Simulation summary

Task: estimate the DFT (PBE) result for the (10-10) surface of K2W3P3 (P-6m2).
Answer: γ_surf 0.37 J/m²

Task: estimate the r2SCAN meta-GGA result for the (111) surface plane of LaMo3B3 (Pm-3n) (remark: perhaps lowered by a distortion).
Answer: γ_surf 1.45 J/m²

Q: What does r2SCAN meta-GGA give for the (100) surface plane of Pt2ZrAl (Fm-3m)?
A: The γ_surf is 1.67 J/m².

Task: estimate the r2SCAN meta-GGA result for the (111) surface plane of half-Heusler MgPdSb.
Answer: γ_surf 0.90 J/m²

Q: What does r2SCAN+rVV10 give for the (111) surface plane of TlInCl6 (C2)?
A: The γ_surf is 0.22 J/m².

Q: What does r2SCAN+rVV10 give for the (10-13) surface plane of SrCuSb (P63/mmc)?
A: The γ_surf is 0.97 J/m².

Task: estimate the r2SCAN+rVV10 result for the (01-12) surface plane of CaAlSiH (P3m1) (remark: may be polar).
Answer: γ_surf 1.07 J/m²

Q: What does r2SCAN+rVV10 give for the (100) surface of Hf3SnB (Pm-3m)?
A: The γ_surf is 1.87 J/m².